First-principles data

Q: What does r2SCAN meta-GGA give for the marcasite-type RuTe2(110) surface (No. 58) (outermost layer Te, subsurface Te and 2 Ru)?
A: The surface energy per unit area is 1.15 J/m^2.

Q: What does r2SCAN+rVV10 with HSE06 band edges give for Mg on Cu's site in BiCuS2 (Pnma) (in the growth that favours it most) (remark: further charges may be stable)?
A: The formation energy in the +1 charge state with the Fermi level at the valence band maximum is -0.02 eV and the formation energy in the 0 charge state with the Fermi level at the valence band maximum is 1.09 eV.

Task: estimate the r2SCAN+rVV10 result for YH2Cl (No. 166).
Answer: distance to the convex hull 0.0 meV/atom, cohesive energy 4.03 eV/atom and ρ 3.65 g/cm³

Task: estimate the r2SCAN with HSE06 band edges result for a hafnium vacancy defect (Vac_{Hf}) in Hf2ON2 (No. 1) (Wyckoff 1a (0.53, 0.76, 0.72), at the chemical potential limit that most favors the defect).
Answer: defect formation energy with E_F halfway between the VBM and CBM 6.54 eV

Q: What does r2SCAN+rVV10 give for LiTlCl4 (No. 12)?
A: The geometric thickness of one layer (without vdW radii) is 3.00 angstrom, the layer-to-layer distance in the crystal is 5.84 angstrom and the minimum interatomic separation between neighbouring layers is 3.60 angstrom.

Q: What does r2SCAN meta-GGA give for the (100) surface of Heusler Ni2MnSn (Fm-3m) (ending in half a plane of Ni over MnSn)?
A: The surface energy per unit area is 1.84 J/m^2.

Task: estimate the DD-RSH-CAM result for a titanium interstitial defect (Ti_{i}) in wurtzite AlN (No. 186).
Answer: ZPL energy for electron capture by the +3 charge state 3.72 eV, reorganization energy for electron capture by the q = +3 defect 0.91 eV, emission maximum assuming radiative electron capture by a center of charge +3 2.81 eV and FWHM at 300 K of the luminescence from electron capture by a centre of charge +3 0.70 eV

Q: What does r2SCAN meta-GGA give for interstitial sodium diffusion in HfO2 (monoclinic, 1+ charge state) (remark: this method missed its lab check)?
A: The migration energy barrier E_m within the (-1 0 2) plane is 2.66 eV.